Q: What does MACE-MPA-0+D3(BJ) (machine-learned potential) give for the (010) ScAgTe₂O₈ surface (space group Cmmm) (10.7 Å thick layer)?
A: The surface energy is 0.42 J/m².

Task: estimate the r2SCAN+D3(BJ) result for a sheet of In2Te3 (space group C2/m) (1 layer).
Answer: theoretical band gap 1.05 eV
When bulk In2Te3 (sphalerite, high-temperature, F-43m) is measured, the band gap is 1.0 eV (298 K, approximate).

Q: What does HSE give for Co2Pt2NiAl (space group C2/m)?
A: The density of states within about 0.2 eV of the Fermi level is 0.317 states/eV per atom, the spin polarisation near the Fermi level is -29.69 % and the largest spin moment on one atom is 2.107 μB.

Task: estimate the GGA-PBEsol result for the (001) Mo₂As₃ surface (space group P2₁/m) (8.6 Å thick layer).
Answer: theoretical band gap 0.00 eV

Q: What does r2SCAN+rVV10 give for Br substituting for O (site 1 of 3) in Ba2YFe3O8 (space group P4/mmm) (12.5% Br) (remark: not the ground state)?
A: The density of states within about 0.4 eV of the Fermi level is 0.128 states/eV per atom, the spin polarisation near the Fermi level is -70.56 %, the net spin moment of the cell is 13.98 μB and the largest spin moment on one atom is 3.834 μB.

Q: What does HSE give for the (110) ScHfCu surface (space group I4mm) (6.7 Å thick layer) (remark: doubtful: it includes the strain energy of another functional's geometry)?
A: The surface energy is 1.46 J/m².

Q: What does GGA-PBEsol give for a S atom occupying a N lattice site (site 1 of 2) in Sc₄GaN₃ (space group P6₃/mmc) (with 4.17% sulfur)?
A: The density of states within about 0.4 eV of the Fermi level is 0.256 states/eV per atom.

Task: estimate the r2SCAN+rVV10 result for the (100) surface of CaScTaIr2 (space group I-4m2) (8.7 Å film).
Answer: work function 3.56 eV

Q: What does r²SCAN give for the (010) double perovskite La₂MnNiO₆ surface (space group P2₁/c) (5.4 Å thick layer)?
A: The ionization potential is 5.15 eV.

Task: estimate the PET-MAD-S 1.6 (machine-learned potential) result for HgZn3SSe3 (space group Cm).
Answer: energy of formation -0.73 eV per atom

Q: What does r2SCAN+D4 give for Al₅Ga₃P₄As₄ (space group Cm)?
A: The energy of formation is -0.34 eV per atom.

Task: estimate the HSE result for the (101) surface of Ru2ZnAl3 (space group P4/mmm) (8.7 Å film) (remark: doubtful: it includes the strain energy of another functional's geometry).
Answer: surface energy 2.43 J/m²

Task: estimate the r²SCAN result for PdNiIn₂Bi (space group P3m1).
Answer: density of states within about 0.2 eV of the Fermi level 0.467 states/eV per atom

Q: What does HSE give for the (001) surface of Mg3WN3 (space group Cmcm) (4.4 Å film) (remark: doubtful: it includes the strain energy of another functional's geometry)?
A: The surface energy is 0.99 J/m².

Q: What does r²SCAN give for Cd4Hg2Se5Te (space group Cm)?
A: The lattice constant a is 16.25 Å, the lattice constant b is 4.403 Å and the lattice constant c is 10.46 Å.

Q: What does HSE12 give for the (100) aluminum sulfide surface (space group C2/m) (14.9 Å thick layer)?
A: The electron affinity is 4.04 eV.